DFT results

ordered Cd0.4Zn0.6S0.4Te0.6 [#160], (0001) biaxial strain, ε = +2.4% by DD-RSH-CAM => calculated smallest direct gap 1.365 eV
La2YO3 [#164], (0001) plane strained biaxially by +2.4%, remaining dimensions unchanged by DFT-r2SCAN (remark: without LO-TO splitting) => highest zone-center phonon frequency 356 cm⁻¹
Ag2Ga2GeO6 [#12] by DFT (LDA) => calculated smallest direct gap 1.012 eV
CuCrO2 (cuprous chromite) [#63], +3% uniaxial deformation along [100] by optPBE-vdW => net magnetic moment 0.00 μB per atom
MgGeSe3 [#148] by DFT-r2SCAN => lattice constant a 6.567 Å, lattice constant c 18.10 Å, density 4.921 g/cm³, mean distance to the nearest neighbour 2.574 Å, mean distance from Ge to its 6 nearest neighbours 2.568 Å
CuInSn [#216] by DFT (LDA) => density of states within about 0.2 eV of the Fermi level 0.349 states/eV per atom, mean Fermi velocity 11.80 10⁵ m/s, shear modulus (Hill average) 27.09 GPa, Young's modulus (Hill average) 73.29 GPa, elastic constant C11 126.5 GPa, elastic constant C12 61.11 GPa
kesterite CZTSe, [110], [001] shear strain component = +4.5% by DFT (LDA) => energy relative to the unstrained cell 5.478 meV/atom, shear stress 1.772 GPa
Ag2GeTe3 [#36] by PET-OMat-S (machine-learned potential) => shear modulus (Hill average) 11.68 GPa, Young's modulus (Hill average) 31.86 GPa, Poisson's ratio (Hill average) 0.364, longitudinal speed of sound in a polycrystal 3.080 km/s, transverse speed of sound in a polycrystal 1.425 km/s, elastic Debye temperature 150.1 K
ordered Mg0.5Cd2.5Zn2Sn [#139] by DFT-r2SCAN => density of states within about 0.4 eV of the Fermi level 0.324 states/eV per atom, highest zone-centre vibration of the computed cell 213.0 cm⁻¹
MgBiO3 [#148], (10-10) biaxial strain, ε = +1% by MACE-MPA-0 (machine-learned potential) => energy relative to the unstrained cell 1.910 meV/atom, mean in-plane stress, positive in tension 2.178 GPa
Cs2TiBr5I [#107], (110) plane strained biaxially by +1%, remaining dimensions unchanged by DFT-r2SCAN => lowest optical phonon at the zone centre (negative if imaginary) 27.34 cm⁻¹, mean electronic relative permittivity 3.644, long-wavelength refractive index (mean over directions) 1.909
ZnZrO3 (zinc zirconate) [#161] by MACE-MPA-0 (machine-learned potential) => formation energy -2.66 eV per atom
Ag2InScSe3S [#1] by DFT (LDA) => mean electron effective mass 0.27 electron masses
Mo2Ru2CN [Pm] by DFT-PBEsol => lowest optical phonon at the zone centre (negative if imaginary) 137.0 cm⁻¹, electron-phonon coupling constant λ 0.530, electrons' mean free path at 300 K 4.129 nm
ordered Hf1.5Zr0.5CN [#99] by DFT-r2SCAN => volume 12.2 Å³ per atom
GaVO4 (gallium vanadate) [#88] by DFT-r2SCAN => static dielectric constant 9.4
V3Mo5 [#123] by DFT-HSE06 => volume 14.4 Å³ per atom
CaAl2C2 [#164], (0001) biaxial strain, ε = -1.2% by rSCAN => calculated band gap 1.07 eV
Mg3Hg4S5Se2 [#160] by r²SCAN+D4+SOC => calculated band gap 0.51 eV
KHS (potassium hydrosulfide) [#11], (001) biaxial strain, ε = -2.4% by DFT-r2SCAN => energy relative to the unstrained cell 3.828 meV/atom, mean in-plane stress, positive in tension -1.177 GPa
ordered GeS0.8Te0.2 [#166] by DFT-r2SCAN => lowest optical phonon at the zone centre (negative if imaginary) -153.9 cm⁻¹
CuNb2Sb3 [#115], +1.5% uniaxial deformation along [001] by DFT-r2SCAN => mean transverse strain -0.416 %
Sc2HfVO [#123], in the unit cell of Sc2HfNbO by AM05 => density of states within about 0.2 eV of the Fermi level 0.949 states/eV per atom, spin polarisation near the Fermi level -20.46 %, largest spin moment on one atom 1.207 μB
BaCdF4 [#36] by DFT-r2SCAN => mean electron effective mass 0.59 electron masses